Calculated properties

DFT-LDA predicts that CdZnAl2In2O8 (Cm) (remark: doubtful: it includes the strain energy of another functional's geometry) has an enthalpy of mixing ΔH_mix from the R3m end members CdZnIn4O8 and CdZnAl4O8 of 71.32 meV per atom.